First-principles data

r2SCAN gives amorphous Ba39Al35Si26 oxide (remark: a learned potential made the glass) a static k value of 9.697.

r2SCAN gives non-crystalline Si0.54Ca0.46O1.54 (remark: a learned potential made the glass) a static k value of 8.040.

r2SCAN gives amorphous Hf55Sr45 oxide (remark: a learned potential made the glass) a static k value of 14.821.

r2SCAN gives amorphous Ga58Sn42 oxide (remark: a learned potential made the glass) a static k value of 12.110.

r2SCAN predicts that amorphous Ge11Se89 (remark: a learned potential made the glass) has a static k value of 7.351.

r2SCAN predicts that non-crystalline In0.47Zn0.3Al0.12Sn0.11O1.405 (remark: a learned potential made the glass) has a static k value of 13.972.

r2SCAN predicts that non-crystalline Al0.56Ti0.38Si0.06O1.72 (remark: a learned potential made the glass) has a static k value of 13.701.

r²SCAN+rVV10 predicts that non-crystalline As0.25Sb0.14Se0.61 (remark: a learned potential made the glass) has an ε_static of 14.6.

r2SCAN gives non-crystalline Ge0.2As0.07Te0.44Se0.29 (remark: a learned potential made the glass) a static k value of 15.690.

r2SCAN gives non-crystalline In0.59Ga0.24Al0.17O1.5 (remark: a learned potential made the glass) a static k value of 13.826.

r2SCAN predicts that amorphous Ge10Se54Te36 (remark: a learned potential made the glass) has a static k value of 19.224.

r2SCAN predicts that non-crystalline Hf0.57Zr0.23Ta0.15Si0.05O2.075 (remark: a learned potential made the glass) has a static k value of 20.017.